1. low-density a-InGaZnO$_{4}$ (ρ = 5.53 g/cm³), O atom (neighbours Ga at 1.85 Å (which has 3 O), Zn at 2.04 Å (5 O), Zn at 2.06 Å (4 O), Zn at 2.09 Å (4 O); 2.77 Å from the defect) at an O vacancy (charge +1; the missing O was bonded to 2 In and 1 Ga; nearest metals Ga at 1.9 Å, In at 1.9 Å, In at 2.5 Å, Zn at 3.2 Å and In at 3.5 Å): HSE06 on r2SCAN geometries (remark: a learned potential made the glass; this form is never the stable one in HSE06) atomic s spin population ρ$_{s}$ in the PAW sphere 0.006 electrons, spin-up minus spin-down p occupancy of the atom's PAW sphere 0.064 electrons
2. amorphous indium gallium zinc oxide with an atomic ratio of In:Ga:Zn = 4:2:3, O atom (neighbours Zn at 1.98 Å (which has 4 O), Zn at 2.01 Å (5 O), In at 2.13 Å (5 O), In at 2.24 Å (5 O); 2.95 Å from the defect) at an O vacancy (charge +1; the missing O was bonded to 4 In; nearest metals In at 2.2 Å, In at 2.3 Å, In at 2.4 Å, In at 2.5 Å and In at 3.2 Å): HSE06 on r2SCAN geometries (remark: a learned potential made the glass; it may ionize in a larger cell; this form is never the stable one in HSE06) atomic s spin population ρ$_{s}$ in the PAW sphere 0.006 electrons, spin-up minus spin-down p occupancy of the atom's PAW sphere 0.034 electrons
3. non-crystalline Ga-Zn oxide of metal composition Ga:Zn = 1:1, Zn atom (neighbours O at 1.90, 1.91, 2.05 and 2.07 Å; nearest metal Ga at 2.81 Å; 2.26 Å from the defect) at an O vacancy (charge +1; the missing O was bonded to 1 Ga and 2 Zn; nearest metals Ga at 1.6 Å, Zn at 1.8 Å, Zn at 2.3 Å, Ga at 3.1 Å and Ga at 3.5 Å): HSE06 on r2SCAN geometries (remark: a learned potential made the glass; this form is never the stable one in HSE06) atomic s spin population ρ$_{s}$ in the PAW sphere -0.002 electrons, spin-up minus spin-down p occupancy of the atom's PAW sphere -0.001 electrons, on-site d spin population (PAW sphere) 0.006 electrons
4. amorphous Ga-Zn oxide (Ga:Zn = 5:1), Ga atom (neighbours O at 1.83, 1.84 and 1.85 Å; H at 1.86 Å; nearest metal Ga at 2.92 Å; 1.81 Å from the defect) at an O vacancy holding one H (charge 0; as H on metal; the missing O was bonded to 3 Ga; nearest metals Ga at 1.8 Å, Ga at 1.9 Å, Ga at 2.3 Å, Ga at 2.9 Å and Ga at 3.3 Å): LAK on r2SCAN geometries (remark: a learned potential made the glass; this form is never the stable one in HSE06) atomic s spin population ρ$_{s}$ in the PAW sphere 0.030 electrons, spin-up minus spin-down p occupancy of the atom's PAW sphere 0.051 electrons, on-site d spin population (PAW sphere) 0.017 electrons
5. amorphous indium gallium zinc oxide with an atomic ratio of In:Ga:Zn = 5:1:6, In atom (neighbours O at 2.09, 2.15, 2.15, 2.16 and 2.24 Å; nearest metal Zn at 2.99 Å; 5.34 Å from the defect) at an O vacancy (charge +1; the missing O was bonded to 3 In and 1 Zn; nearest metals Zn at 1.8 Å, In at 2.3 Å, In at 2.5 Å, In at 2.8 Å and In at 2.9 Å): LAK on r2SCAN geometries (remark: a learned potential made the glass; it may ionize in a larger cell; this form is never the stable one in HSE06) atomic s spin population ρ$_{s}$ in the PAW sphere 0.003 electrons, spin-up minus spin-down p occupancy of the atom's PAW sphere 0.002 electrons, on-site d spin population (PAW sphere) 0.001 electrons
6. non-crystalline In-Ga oxide of metal composition In:Ga = 2:1, Ga atom (neighbours O at 1.84, 1.86, 1.88 and 2.19 Å; H at 2.05 Å; nearest metal Ga at 2.88 Å; 1.93 Å from the defect) at an O vacancy holding one H (charge 0; as H on metal; the missing O was bonded to 2 In and 2 Ga; nearest metals Ga at 1.9 Å, Ga at 2.1 Å, In at 2.2 Å, In at 2.6 Å and Ga at 3.4 Å): HSE06 on r2SCAN geometries (remark: a learned potential made the glass; it may ionize in a larger cell; this form is never the stable one in HSE06) atomic s spin population ρ$_{s}$ in the PAW sphere 0.019 electrons, spin-up minus spin-down p occupancy of the atom's PAW sphere 0.022 electrons, on-site d spin population (PAW sphere) 0.010 electrons
7. glassy Ga$_{2}$O$_{3}$, O atom (neighbours Ga at 1.91 Å (which has 5 O), Ga at 1.93 Å (4 O), Ga at 1.94 Å (3 O); 2.9 Å from the defect) at an O vacancy holding one H (charge 0; as H on metal; the missing O was bonded to 3 Ga; nearest metals Ga at 1.7 Å, Ga at 2.0 Å, Ga at 2.2 Å, Ga at 3.0 Å and Ga at 3.4 Å): r²SCAN (remark: a learned potential made the glass; this form is never the stable one in HSE06) atomic s spin population ρ$_{s}$ in the PAW sphere 0.011 electrons, spin-up minus spin-down p occupancy of the atom's PAW sphere 0.043 electrons
8. amorphous indium gallium zinc oxide with an atomic ratio of In:Ga:Zn = 3:1:1, Zn atom (neighbours O at 1.88, 1.95 and 1.96 Å; H at 1.73 Å; nearest metal Zn at 2.89 Å; 1.73 Å from the defect) at an O vacancy holding one H (charge 0; as H on metal; the missing O was bonded to 3 In; nearest metals In at 1.9 Å, In at 2.1 Å, In at 2.5 Å, Zn at 2.6 Å and In at 3.6 Å): LAK on r2SCAN geometries (remark: a learned potential made the glass; this form is never the stable one in HSE06) atomic s spin population ρ$_{s}$ in the PAW sphere 0.002 electrons, spin-up minus spin-down p occupancy of the atom's PAW sphere 0.006 electrons, on-site d spin population (PAW sphere) 0.006 electrons
9. amorphous In-Ga oxide (In:Ga = 1:5), In atom (neighbours O at 2.08, 2.08, 2.09, 2.17 and 2.19 Å; nearest metal Ga at 3.23 Å; 5.86 Å from the defect) at an O vacancy holding one H (charge 0; as H on metal; the missing O was bonded to 1 In and 2 Ga; nearest metals Ga at 1.8 Å, In at 2.1 Å, Ga at 2.7 Å, Ga at 3.5 Å and Ga at 3.6 Å): LAK on r2SCAN geometries (remark: a learned potential made the glass; it may ionize in a larger cell; this form is never the stable one in HSE06) atomic s spin population ρ$_{s}$ in the PAW sphere 0.006 electrons, spin-up minus spin-down p occupancy of the atom's PAW sphere 0.001 electrons, on-site d spin population (PAW sphere) 0.000 electrons
10. amorphous indium gallium zinc oxide with an atomic ratio of In:Ga:Zn = 1:1:2, H atom (neighbours Zn at 1.70 Å (which has 4 O), Ga at 1.96 Å (4 O); nearest O at 2.15 and 2.32 Å) at interstitial H (charge 0; as H on metal; nearest metals Zn at 1.7 Å, Ga at 2.0 Å, Zn at 2.3 Å, Ga at 2.5 Å and Ga at 3.4 Å): r²SCAN (remark: a learned potential made the glass; the structure isn't a minimum in HSE06; this form is never the stable one in HSE06) atomic s spin population ρ$_{s}$ in the PAW sphere 0.196 electrons
11. amorphous In-Ga oxide (In:Ga = 1:2), O atom (neighbours Ga at 1.86 Å (which has 4 O), Ga at 1.86 Å (3 O), Ga at 1.95 Å (5 O); 2.84 Å from the defect) at an O vacancy (charge +1; the missing O was bonded to 3 Ga; nearest metals Ga at 1.9 Å, Ga at 2.0 Å, Ga at 2.5 Å, In at 3.2 Å and Ga at 3.3 Å): HSE06 on r2SCAN geometries (remark: a learned potential made the glass; it may ionize in a larger cell; this form is never the stable one in HSE06) atomic s spin population ρ$_{s}$ in the PAW sphere 0.007 electrons, spin-up minus spin-down p occupancy of the atom's PAW sphere 0.035 electrons
12. non-crystalline Ga-Zn oxide of metal composition Ga:Zn = 2:1, O atom (neighbours Ga at 1.84 Å (which has 3 O), Ga at 1.93 Å (5 O), Zn at 2.09 Å (4 O); 3.57 Å from the defect) at an O vacancy (charge +1; the missing O was bonded to 2 Ga and 2 Zn; nearest metals Ga at 2.2 Å, Ga at 2.3 Å, Zn at 2.4 Å, Zn at 2.6 Å and Ga at 3.5 Å): r²SCAN (remark: a learned potential made the glass; this form is never the stable one in HSE06) atomic s spin population ρ$_{s}$ in the PAW sphere 0.006 electrons, spin-up minus spin-down p occupancy of the atom's PAW sphere 0.102 electrons